Calculations on Mg3P2 (space group P42/nmc) with r2SCAN shifted to the HSE06 gap yield a refractive index at long wavelengths of 2.56, an electronic permittivity of 6.53, a refractive index at 589 nm of 2.77, a birefringence at long wavelengths of 0.009, a birefringence at 589 nm of 0.016 and an onset of direct absorption at 1 per μm of 2.99 eV. Calculations on RbPbNpCl6 (space group P-31c) with r2SCAN+rVV10 shifted to the HSE06 gap yield a refractive index at long wavelengths of 1.70, an electronic permittivity of 2.88, a refractive index at 589 nm of 1.72, a birefringence at long wavelengths of 0.020, a birefringence at 589 nm of 0.019 and a Abbe number of 38. Calculations on KTlV2Br8 (space group R-3) with r2SCAN+U+rVV10 shifted to the HSE06 gap yield a refractive index at long wavelengths of 1.86, an electronic permittivity of 3.48, a refractive index at 589 nm of 1.93, a birefringence at long wavelengths of 0.015, a birefringence at 589 nm of 0.014 and a Abbe number of 16. With r2SCAN shifted to the HSE06 gap, we obtain for phenakite (Be2SiO4) a refractive index at long wavelengths of 1.62, an electronic permittivity of 2.63, a refractive index at 589 nm of 1.63, a birefringence at long wavelengths of 0.009, a birefringence at 589 nm of 0.009 and a Abbe number of 98. As measured, it has a refractive index of 1.66 (at 589.3 nm) and a size of the birefringence of 0.016 (phenakite, single crystal, at 589 nm). Calculations on TiS2 (space group #166) with r2SCAN+rVV10 shifted to the HSE06 gap yield a refractive index at long wavelengths of 3.54, an electronic permittivity of 12.5, a refractive index at 589 nm of 3.87, a birefringence at long wavelengths of 0.976, a birefringence at 589 nm of 1.117 and an onset of direct absorption at 1 per μm of 1.16 eV. Measurements on TiS2 (P-3m1) find a refractive index of 3.79 (at 589 nm, only one index listed) and an electronic permittivity of 13.7 (in the basal plane, infrared reflectivity). With r2SCAN shifted to the HSE06 gap, we obtain for Sr6Si2O (space group #14) a refractive index at long wavelengths of 3.55, an electronic permittivity of 12.6, a refractive index at 589 nm of 4.24, a birefringence at long wavelengths of 0.262, a birefringence at 589 nm of 0.248 and an onset of direct absorption at 1 per μm of 0.81 eV. With r2SCAN+rVV10 shifted to the HSE06 gap, we obtain for Rb3Ge2Br5Cl2 (space group #139) a refractive index at long wavelengths of 2.32, an electronic permittivity of 5.38, a refractive index at 589 nm of 2.58, a birefringence at long wavelengths of 0.444, a birefringence at 589 nm of 0.644 and an onset of direct absorption at 1 per μm of 1.34 eV. Calculations on Na4Cr2O8·3H2O (space group #43) with r2SCAN shifted to the HSE06 gap yield a refractive index at long wavelengths of 1.79, an electronic permittivity of 3.20, a refractive index at 589 nm of 1.84, a birefringence at long wavelengths of 0.018, a birefringence at 589 nm of 0.021 and a Abbe number of 20. Calculations on CaTiF6 (space group #225) with r2SCAN shifted to the HSE06 gap yield a refractive index at long wavelengths of 1.43, an electronic permittivity of 2.06, a refractive index at 589 nm of 1.45, a Abbe number of 51, an onset of direct absorption at 1 per μm of 7.19 eV and a calculated onset above band gap of 0.12 eV. With r2SCAN shifted to the HSE06 gap, we obtain for Fr2NaMnH6 (space group #164) a refractive index at long wavelengths of 1.73, an electronic permittivity of 2.99, a refractive index at 589 nm of 1.78, a birefringence at long wavelengths of 0.020, a birefringence at 589 nm of 0.030 and an onset of direct absorption at 1 per μm of 2.56 eV. With r2SCAN+rVV10 shifted to the HSE06 gap, we obtain for C16H12O5Zn (space group #13) a refractive index at long wavelengths of 1.96, an electronic permittivity of 3.82, a refractive index at 589 nm of 2.17, a birefringence at long wavelengths of 0.651, a birefringence at 589 nm of 1.005 and an onset of direct absorption at 1 per μm of 2.75 eV. Calculations on CsLa2AgS4 (space group #63) with r2SCAN+rVV10 shifted to the HSE06 gap yield a refractive index at long wavelengths of 2.33, an electronic permittivity of 5.42, a refractive index at 589 nm of 2.47, a birefringence at long wavelengths of 0.071, a birefringence at 589 nm of 0.093 and an onset of direct absorption at 1 per μm of 3.39 eV. Calculations on C2H3ClOS (space group Pnma) with r2SCAN+rVV10 shifted to the HSE06 gap yield a refractive index at long wavelengths of 1.75, an electronic permittivity of 3.06, a refractive index at 589 nm of 1.78, a birefringence at long wavelengths of 0.293, a birefringence at 589 nm of 0.329 and a Abbe number of 31. With r2SCAN shifted to the HSE06 gap, we obtain for K(HF)2(AsF6) (space group #12) a refractive index at long wavelengths of 1.35, an electronic permittivity of 1.82, a refractive index at 589 nm of 1.35, a birefringence at long wavelengths of 0.034, a birefringence at 589 nm of 0.035 and a Abbe number of 110. With r2SCAN+rVV10 shifted to the HSE06 gap, we obtain for CsSrTaS4 (space group #11) a refractive index at long wavelengths of 2.11, an electronic permittivity of 4.45, a refractive index at 589 nm of 2.21, a birefringence at long wavelengths of 0.047, a birefringence at 589 nm of 0.058 and a Abbe number of 14. Calculations on Cs2KBiF6 (space group Fm-3m) with r2SCAN shifted to the HSE06 gap yield a refractive index at long wavelengths of 1.55, an electronic permittivity of 2.41, a refractive index at 589 nm of 1.57, a Abbe number of 49, an onset of direct absorption at 1 per μm of 6.48 eV and a calculated onset above band gap of 0.17 eV. Calculations on Rb2LiMnH6 (space group #164) with r2SCAN shifted to the HSE06 gap yield a refractive index at long wavelengths of 1.66, an electronic permittivity of 2.77, a refractive index at 589 nm of 1.69, a birefringence at long wavelengths of 0.030, a birefringence at 589 nm of 0.032 and a Abbe number of 27. Calculations on LiSn(CO3)(PO4) (space group #11) with r2SCAN shifted to the HSE06 gap yield a refractive index at long wavelengths of 1.60, an electronic permittivity of 2.56, a refractive index at 589 nm of 1.61, a birefringence at long wavelengths of 0.114, a birefringence at 589 nm of 0.119 and a Abbe number of 63. With r2SCAN+U+rVV10 shifted to the HSE06 gap, we obtain for Mg2CoCl6 (space group P-31m) a refractive index at long wavelengths of 1.75, an electronic permittivity of 3.07, a refractive index at 589 nm of 1.78, a birefringence at long wavelengths of 0.034, a birefringence at 589 nm of 0.037 and a Abbe number of 46. With r2SCAN shifted to the HSE06 gap+SOC, we obtain for Cs3U2O6(PO4) (space group #15) a refractive index at long wavelengths of 1.75, an electronic permittivity of 3.06, a refractive index at 589 nm of 1.78, a birefringence at long wavelengths of 0.119, a birefringence at 589 nm of 0.133 and a Abbe number of 35. With r2SCAN+rVV10 shifted to the HSE06 gap, we obtain for Cd2Zn2Te3Se (space group C2) a refractive index at long wavelengths of 2.67, an electronic permittivity of 7.13, a refractive index at 589 nm of 2.99, a birefringence at long wavelengths of 0.027, a birefringence at 589 nm of 0.025 and an onset of direct absorption at 1 per μm of 1.85 eV. Calculations on SrBiCoRuO6 (space group Pc) with r2SCAN+U shifted to the HSE06 gap yield a refractive index at long wavelengths of 2.64, an electronic permittivity of 6.96, a refractive index at 589 nm of 3.23, a birefringence at long wavelengths of 0.120, a birefringence at 589 nm of 0.172 and an onset of direct absorption at 1 per μm of 2.11 eV. With r2SCAN+rVV10 shifted to the HSE06 gap, we obtain for KI2 (space group #139) a refractive index at long wavelengths of 2.44, an electronic permittivity of 5.94, a birefringence at long wavelengths of 1.645, a birefringence at 589 nm of 5.886, an onset of direct absorption at 1 per μm of 2.09 eV and a calculated onset above band gap of 0.10 eV. With r2SCAN+rVV10 shifted to the HSE06 gap, we obtain for C12H8S4 (space group #2) a refractive index at long wavelengths of 2.01, an electronic permittivity of 4.03, a refractive index at 589 nm of 2.09, a birefringence at long wavelengths of 0.449, a birefringence at 589 nm of 0.530 and a Abbe number of 16.